[r2SCAN+rVV10] hydroxylated (-111) face of monoclinic-phase ZrO2 bearing 4.5 bridging OH groups per square nanometer, Hf atom (bonded to 4 N, and to 2 O of the surface) of intact adsorbed Hf(NMe2)4, θ = 0.75 nm⁻² (remark: a bond of the surface opens): smallest bond length d(Hf–N) = 2.06 Å, longest Hf–N bond length = 2.32 Å, minimum Hf–O bond distance to the substrate = 2.16 Å, longest Hf–O bond length to the surface = 2.23 Å, height above the topmost non-hydrogen atom of the adsorbate-free surface = 1.4 Å